When Rb2S2 (Immm) is calculated with r2SCAN, the electronic permittivity by r2SCAN is 2.78.
We ran PBE0 on ZnAuC3N3 (Ima2, No. 46) and found that its band gap by PBE0 is 6.05 eV.
When CoLi2F4 (Cmmm, No. 65) is calculated with r²SCAN+U (remark: the magnetic order is undecided), the largest atomic moment is 2.62 μB, the magnetisation is 0.48 T and the lead of parallel spins over the best other order is 0.0 meV per magnetic atom.
We ran PBEsol on LuScOsPt (F-43m) and found that its net magnetic moment is 0.00 μB per atom.
We ran HSE06 on BaMg2F6 (Fm-3m) and found that its volume is 14.0 Å³ per atom.
When Tb2Ca3Si3O12 (Ia-3d, No. 230) is calculated with r2SCAN, the electronic permittivity is 3.22, the lowest optical vibration is 56 cm⁻¹, the highest vibration at Γ, with the longitudinal shift is 977 cm⁻¹ and the width of negative permittivity between 770 and 1250 cm⁻¹ is 124 cm⁻¹.
We ran G0W0 with the Bethe-Salpeter equation (from r²SCAN) on CdZrB2O6 (R-3, No. 148) and found that its energy of the lowest direct exciton by G0W0 and the Bethe-Salpeter equation is 5.94 eV and its calculated binding energy of the exciton that the optical gap counts is 1.03 eV.
When GaBrCl2 (C2/m, No. 12) is calculated with HSE06, the calculated least direct gap is 5.13 eV.